r2SCAN on HSE06 geometries predicts that the Ti_Si-H_i associate in 4H-carborundum [#186] (4H polytype, charge 0, spin 1/2, on the quasi-cubic site of Si, about Cs symmetry, nucleus: C with 3 Si at 1.84 Å and 1 Ti at 2.09 Å, 2.09 Å from the atom with the most spin) (remark: this charge is never the stable one) has a net spin within the atom's Voronoi cell of 0.027 electrons.

DD-PBE0 on HSE06 geometries predicts that Sn on Hf's site next to W on Hf's site in monoclinic HfO2 [P21/c] (charge 0, spin 1, about C1 symmetry, nucleus: Sn with 7 O at 2.03 to 2.35 Å, part of the defect, 3.41 Å from the atom with the most spin) has a net spin within the atom's Voronoi cell of 0.014 electrons.